First-principles data

CuSi2Zr2 (C2/m) was studied in DFT (r2SCAN), where its 4d-projected electron count per Zr site in the occupied bands equals 3.2, its EF-referenced center of mass of the occupied Zr 4d partial DOS equals -2.18 eV, its 3d-projected electron count per Cu site in the occupied bands equals 9.6, its EF-referenced center of mass of the occupied Cu 3d partial DOS equals -4.05 eV, its 3p-projected electron count per Si site in the occupied bands equals 3.1 and its EF-referenced center of mass of the occupied Si 3p partial DOS equals -3.51 eV. Within r2SCAN+U, O5SiV2 (Fddd) is found to have a 3d-projected electron count per V site in the occupied bands of 3.1, a normalized first moment of the occupied V 3d projected density of states about the VBM of -2.43 eV, a 3p-projected electron count per Si site in the occupied bands of 0.9, a normalized first moment of the occupied Si 3p projected density of states about the VBM of -6.26 eV, a 2p-projected electron count per O site in the occupied bands of 5.1 and a normalized first moment of the occupied O 2p projected density of states about the VBM of -4.59 eV. AcNb2O7Rb (P4/mmm) was studied in DFT (r2SCAN), where its 4p-projected electron count per Rb site in the occupied bands equals 6.0, its normalized first moment of the occupied Rb 4p projected density of states about the VBM equals -9.33 eV, its 6d-projected electron count per Ac site in the occupied bands equals 1.0, its normalized first moment of the occupied Ac 6d projected density of states about the VBM equals -2.68 eV, its 5f-projected electron count per Ac site in the occupied bands equals 0.4 and its normalized first moment of the occupied Ac 5f projected density of states about the VBM equals -2.18 eV. Within r2SCAN+U+rVV10, KCu2PdBr8 (P-1) is found to have a 3p-projected electron count per K site in the occupied bands of 6.0, an EF-referenced center of mass of the occupied K 3p partial DOS of -12.95 eV, a 3d-projected electron count per Cu site in the occupied bands of 9.6, an EF-referenced center of mass of the occupied Cu 3d partial DOS of -3.16 eV, a 4d-projected electron count per Pd site in the occupied bands of 8.7 and an EF-referenced center of mass of the occupied Pd 4d partial DOS of -3.34 eV. Er2YbSe4 (Pnma) was studied in r2SCAN+rVV10, where its 5d-projected electron count per Er site in the occupied bands equals 1.8, its 5d-projected electron count per Yb site in the occupied bands equals 1.6, its 4f-projected electron count per Yb site in the occupied bands equals 13.6, its EF-referenced center of mass of the occupied Yb 4f partial DOS equals -0.09 eV, its 4p-projected electron count per Se site in the occupied bands equals 4.6 and its EF-referenced center of mass of the occupied Se 4p partial DOS equals -3.82 eV. AgCu4Sn (F-43m) was studied in DFT (r2SCAN), where its 3d-projected electron count per Cu site in the occupied bands equals 9.8, its EF-referenced center of mass of the occupied Cu 3d partial DOS equals -2.89 eV, its 4d-projected electron count per Ag site in the occupied bands equals 9.8, its EF-referenced center of mass of the occupied Ag 4d partial DOS equals -4.98 eV, its 5s-projected electron count per Sn site in the occupied bands equals 1.6 and its EF-referenced center of mass of the occupied Sn 5s partial DOS equals -7.41 eV. Within DFT (r2SCAN), Ca2Pd3InGe4 (P-4m2) is found to have a 4d-projected electron count per Pd site in the occupied bands of 9.3, an EF-referenced center of mass of the occupied Pd 4d partial DOS of -3.52 eV, a 5s-projected electron count per In site in the occupied bands of 1.0, an EF-referenced center of mass of the occupied In 5s partial DOS of -6.51 eV, a 5p-projected electron count per In site in the occupied bands of 2.2 and an EF-referenced center of mass of the occupied In 5p partial DOS of -4.19 eV. MnNb3O6 (C2/m) was studied in r2SCAN+U, where its 3d-projected electron count per Mn site in the occupied bands equals 5.2, its normalized first moment of the occupied Mn 3d projected density of states about the VBM equals -5.06 eV, its 4d-projected electron count per Nb site in the occupied bands equals 3.1, its normalized first moment of the occupied Nb 4d projected density of states about the VBM equals -5.11 eV, its 2p-projected electron count per O site in the occupied bands equals 4.9 and its normalized first moment of the occupied O 2p projected density of states about the VBM equals -6.23 eV. Within DFT (r2SCAN), CCr2Ge2Sc2 (C2/m) is found to have a 3d-projected electron count per Sc site in the occupied bands of 1.8, an EF-referenced center of mass of the occupied Sc 3d partial DOS of -2.44 eV, a 3d-projected electron count per Cr site in the occupied bands of 5.1, an EF-referenced center of mass of the occupied Cr 3d partial DOS of -2.42 eV, a 4s-projected electron count per Ge site in the occupied bands of 1.4 and an EF-referenced center of mass of the occupied Ge 4s partial DOS of -9.38 eV. Within r2SCAN+rVV10, C3I2O3Os (C2/m) is found to have a 5d-projected electron count per Os site in the occupied bands of 6.7, a normalized first moment of the occupied Os 5d projected density of states about the VBM of -3.61 eV, a 2p-projected electron count per C site in the occupied bands of 2.1, a normalized first moment of the occupied C 2p projected density of states about the VBM of -6.67 eV, a 2p-projected electron count per O site in the occupied bands of 4.3 and a normalized first moment of the occupied O 2p projected density of states about the VBM of -6.57 eV. MoNbW6 (P4/mmm) was studied in DFT (r2SCAN), where its 4d-projected electron count per Nb site in the occupied bands equals 4.3, its EF-referenced center of mass of the occupied Nb 4d partial DOS equals -2.77 eV, its 5d-projected electron count per W site in the occupied bands equals 4.9, its EF-referenced center of mass of the occupied W 5d partial DOS equals -2.91 eV, its 4d-projected electron count per Mo site in the occupied bands equals 5.2 and its EF-referenced center of mass of the occupied Mo 4d partial DOS equals -3.01 eV. Within DFT (r2SCAN), YAgAu4Al2 (R-3m) is found to have a 4d-projected electron count per Y site in the occupied bands of 2.0, an EF-referenced center of mass of the occupied Y 4d partial DOS of -2.60 eV, a 4d-projected electron count per Ag site in the occupied bands of 9.8, an EF-referenced center of mass of the occupied Ag 4d partial DOS of -4.86 eV, a 5d-projected electron count per Au site in the occupied bands of 9.6 and an EF-referenced center of mass of the occupied Au 5d partial DOS of -5.15 eV. AgBa2Si3Zn4 (P-4m2) was studied in DFT (r2SCAN), where its 3p-projected electron count per Si site in the occupied bands equals 4.0 and its EF-referenced center of mass of the occupied Si 3p partial DOS equals -2.55 eV. MgPdPtTi (F-43m) was studied in DFT (r2SCAN), where its 3d-projected electron count per Ti site in the occupied bands equals 2.8, its EF-referenced center of mass of the occupied Ti 3d partial DOS equals -2.54 eV, its 4d-projected electron count per Pd site in the occupied bands equals 9.4, its EF-referenced center of mass of the occupied Pd 4d partial DOS equals -3.68 eV, its 5d-projected electron count per Pt site in the occupied bands equals 9.1 and its EF-referenced center of mass of the occupied Pt 5d partial DOS equals -3.99 eV. Within DFT (r2SCAN), Al16Co3Sc4 (P4/mmm) is found to have a 3d-projected electron count per Sc site in the occupied bands of 2.1, an EF-referenced center of mass of the occupied Sc 3d partial DOS of -2.12 eV, a 3d-projected electron count per Co site in the occupied bands of 8.1, an EF-referenced center of mass of the occupied Co 3d partial DOS of -1.93 eV, a 3p-projected electron count per Al site in the occupied bands of 2.2 and an EF-referenced center of mass of the occupied Al 3p partial DOS of -3.54 eV. Within DFT (r2SCAN), LaFe2In (Pmma) is found to have a 5d-projected electron count per La site in the occupied bands of 2.3, an EF-referenced center of mass of the occupied La 5d partial DOS of -2.06 eV, a 4f-projected electron count per La site in the occupied bands of 0.2, an EF-referenced center of mass of the occupied La 4f partial DOS of -1.30 eV, a 3d-projected electron count per Fe site in the occupied bands of 6.7 and an EF-referenced center of mass of the occupied Fe 3d partial DOS of -2.36 eV. Within r2SCAN+U, CoMn2O24P6Ti3 (P1) is found to have a 3p-projected electron count per P site in the occupied bands of 1.0, a normalized first moment of the occupied P 3p projected density of states about the VBM of -6.52 eV, a 2p-projected electron count per O site in the occupied bands of 5.0 and a normalized first moment of the occupied O 2p projected density of states about the VBM of -4.32 eV. Within DFT (r2SCAN), CrMo2Si (Ama2) is found to have a 4d-projected electron count per Mo site in the occupied bands of 5.3, an EF-referenced center of mass of the occupied Mo 4d partial DOS of -3.11 eV, a 3d-projected electron count per Cr site in the occupied bands of 5.2, an EF-referenced center of mass of the occupied Cr 3d partial DOS of -2.38 eV, a 3p-projected electron count per Si site in the occupied bands of 2.9 and an EF-referenced center of mass of the occupied Si 3p partial DOS of -4.38 eV. MoTe2 (P63mc) was studied in r2SCAN+rVV10, where its 4d-projected electron count per Mo site in the occupied bands equals 5.4, its normalized first moment of the occupied Mo 4d projected density of states about the VBM equals -2.29 eV, its 5s-projected electron count per Te site in the occupied bands equals 1.8, its normalized first moment of the occupied Te 5s projected density of states about the VBM equals -11.32 eV, its 5p-projected electron count per Te site in the occupied bands equals 4.1 and its normalized first moment of the occupied Te 5p projected density of states about the VBM equals -3.06 eV. Within r2SCAN+U, FeKO4Pd (P2/m) is found to have a 3p-projected electron count per K site in the occupied bands of 6.0, a normalized first moment of the occupied K 3p projected density of states about the VBM of -12.64 eV, a 3d-projected electron count per Fe site in the occupied bands of 5.6, a normalized first moment of the occupied Fe 3d projected density of states about the VBM of -6.06 eV, a 4d-projected electron count per Pd site in the occupied bands of 7.9 and a normalized first moment of the occupied Pd 4d projected density of states about the VBM of -4.06 eV. Am3SbO7 (P-1) was studied in DFT (r2SCAN), where its 5p-projected electron count per Sb site in the occupied bands equals 1.1, its normalized first moment of the occupied Sb 5p projected density of states about the VBM equals -6.90 eV, its 2p-projected electron count per O site in the occupied bands equals 4.8 and its normalized first moment of the occupied O 2p projected density of states about the VBM equals -4.58 eV. PtRhRuZr (Pmmm) was studied in DFT (r2SCAN), where its 4d-projected electron count per Zr site in the occupied bands equals 3.0, its EF-referenced center of mass of the occupied Zr 4d partial DOS equals -2.93 eV, its 4d-projected electron count per Ru site in the occupied bands equals 7.3, its EF-referenced center of mass of the occupied Ru 4d partial DOS equals -2.15 eV, its 4d-projected electron count per Rh site in the occupied bands equals 8.2 and its EF-referenced center of mass of the occupied Rh 4d partial DOS equals -2.68 eV. Within DFT (r2SCAN), Au9LaSn2 (R-3m) is found to have a 5d-projected electron count per La site in the occupied bands of 2.0, an EF-referenced center of mass of the occupied La 5d partial DOS of -3.37 eV, a 4f-projected electron count per La site in the occupied bands of 0.2, an EF-referenced center of mass of the occupied La 4f partial DOS of -2.61 eV, a 5d-projected electron count per Au site in the occupied bands of 9.7 and an EF-referenced center of mass of the occupied Au 5d partial DOS of -4.57 eV. Within DFT (r2SCAN), In2Pd3Sc (P-3m1) is found to have a 3d-projected electron count per Sc site in the occupied bands of 1.7, an EF-referenced center of mass of the occupied Sc 3d partial DOS of -2.61 eV, a 4d-projected electron count per Pd site in the occupied bands of 9.3, an EF-referenced center of mass of the occupied Pd 4d partial DOS of -3.40 eV, a 5s-projected electron count per In site in the occupied bands of 1.1 and an EF-referenced center of mass of the occupied In 5s partial DOS of -6.47 eV. Within DFT (r2SCAN), Cr3PdPt12 (P4/mmm) is found to have a 3d-projected electron count per Cr site in the occupied bands of 4.9, an EF-referenced center of mass of the occupied Cr 3d partial DOS of -2.24 eV, a 4d-projected electron count per Pd site in the occupied bands of 9.3, an EF-referenced center of mass of the occupied Pd 4d partial DOS of -2.82 eV, a 5d-projected electron count per Pt site in the occupied bands of 8.9 and an EF-referenced center of mass of the occupied Pt 5d partial DOS of -3.59 eV. Within DFT (r2SCAN), Al7N8Y (Cm) is found to have a 4d-projected electron count per Y site in the occupied bands of 1.5, a normalized first moment of the occupied Y 4d projected density of states about the VBM of -2.45 eV, a 3p-projected electron count per Al site in the occupied bands of 0.8, a normalized first moment of the occupied Al 3p projected density of states about the VBM of -3.12 eV, a 2p-projected electron count per N site in the occupied bands of 4.5 and a normalized first moment of the occupied N 2p projected density of states about the VBM of -2.39 eV. Within DFT (r2SCAN), La2ScNiIr2Sn3 (Amm2) is found to have a 3d-projected electron count per Ni site in the occupied bands of 8.9, an EF-referenced center of mass of the occupied Ni 3d partial DOS of -2.06 eV, a 5d-projected electron count per Ir site in the occupied bands of 8.1, an EF-referenced center of mass of the occupied Ir 5d partial DOS of -2.51 eV, a 5s-projected electron count per Sn site in the occupied bands of 1.4 and an EF-referenced center of mass of the occupied Sn 5s partial DOS of -7.76 eV. C16H12F4N2O3S (P-1) was studied in r2SCAN+rVV10, where its 2p-projected electron count per N site in the occupied bands equals 3.9, its normalized first moment of the occupied N 2p projected density of states about the VBM equals -5.12 eV, its 3p-projected electron count per S site in the occupied bands equals 3.7, its normalized first moment of the occupied S 3p projected density of states about the VBM equals -3.21 eV, its 2p-projected electron count per F site in the occupied bands equals 5.2 and its normalized first moment of the occupied F 2p projected density of states about the VBM equals -6.13 eV. Within DFT (r2SCAN), Rb2MgSnF6 (Fm-3m) is found to have a 2p-projected electron count per F site in the occupied bands of 5.8 and a normalized first moment of the occupied F 2p projected density of states about the VBM of -3.80 eV. CrPd4Pt (Pmmm) was studied in DFT (r2SCAN), where its 3d-projected electron count per Cr site in the occupied bands equals 4.8, its EF-referenced center of mass of the occupied Cr 3d partial DOS equals -1.86 eV, its 4d-projected electron count per Pd site in the occupied bands equals 9.3, its EF-referenced center of mass of the occupied Pd 4d partial DOS equals -2.82 eV, its 5d-projected electron count per Pt site in the occupied bands equals 9.0 and its EF-referenced center of mass of the occupied Pt 5d partial DOS equals -3.01 eV. Within r2SCAN+U, Bi25FeO39 (P1) is found to have a 6s-projected electron count per Bi site in the occupied bands of 1.7, a normalized first moment of the occupied Bi 6s projected density of states about the VBM of -8.24 eV, a 6p-projected electron count per Bi site in the occupied bands of 1.4, a normalized first moment of the occupied Bi 6p projected density of states about the VBM of -3.40 eV, a 3d-projected electron count per Fe site in the occupied bands of 5.7 and a normalized first moment of the occupied Fe 3d projected density of states about the VBM of -4.89 eV. CNNb4 (C2/m) was studied in DFT (r2SCAN), where its 4d-projected electron count per Nb site in the occupied bands equals 3.9, its EF-referenced center of mass of the occupied Nb 4d partial DOS equals -2.81 eV, its 2p-projected electron count per C site in the occupied bands equals 3.2, its EF-referenced center of mass of the occupied C 2p partial DOS equals -4.74 eV, its 2p-projected electron count per N site in the occupied bands equals 4.0 and its EF-referenced center of mass of the occupied N 2p partial DOS equals -6.26 eV.